| Formula | Symmetry | System | Method | Remark | Formation energy [eV] |
|---|---|---|---|---|---|
| MgTi2P2O10 | P2_1/c | point defect Vac_P (q = 0), 30-atom cell, from the pure elements | DFT-PBEsol | - | 12.45 |
| ordered In0.25Ga0.75P | R3m | point defect Vac_Ga (q = 0) (site 3 of 3), 32-atom cell, from the pure elements | PET-OMat-S (machine-learned potential) | - | 4.04 |
| PtCuAl4 | I422 | point defect Vac_Cu (q = 0), 24-atom cell, from the pure elements | DFT-r2SCAN | doubtful: it includes the strain energy of another functional's geometry | 1.02 |
| LiMnAs | P4/nmm | neutral C interstitial, 24-atom cell, from the pure elements | DFT-r2SCAN | doubtful: it includes the strain energy of another functional's geometry | 2.49 |
| ordered Ge0.875Si0.125 | Amm2 | point defect Vac_Si (q = 0), 32-atom cell, Si-rich | SevenNet-0 (machine-learned potential) | - | 1.12 |
| YScInN3 | P3m1 | point defect Li_i (q = 0), 24-atom cell, from the pure elements | SevenNet-l3i5 (machine-learned potential) | - | 2.08 |
| MgZrInC | P-6m2 | neutral Zr vacancy, 32-atom cell, from the pure elements | DFT-PBEsol | - | 5.65 |
| ZnTe | - | point defect Vac_Te (q = 0), 32-atom cell, Te-rich | MACE-MPA-0 (machine-learned potential) | - | 3.06 |